First-principles data

transition-state theory on rev-vdW-DF2//r2SCAN+rVV10 run on a-SiO₂ slab with 4.1 surface OH per nm², reaction [C6H5O3P]H* + MoCl5 → [C6H5O3P]MoCl4* + HCl at a full inhibitor layer of phenylphosphonic acid (bound by PhPO3H2 + OH* → PC6H6O3* + H2O; 3.4 per nm²), less one molecule per cell,, 1.45 nm² cell, gas at 10 Pa (remark: not checked against measurements; a chelated product may be lower; from a constrained structure, not a true saddle; one patch of a glass that a learned potential made; the products lie above the transition state; the slab has a lower form; with estimated vibrations) finished: log10 of net reaction events per site per second at 250 °C, disregarding competing reactions = -3.3, log10 of net reaction events per site per second at 400 °C, disregarding competing reactions = -0.9, log10 of net reaction events per site per second at 550 °C, disregarding competing reactions = -0.3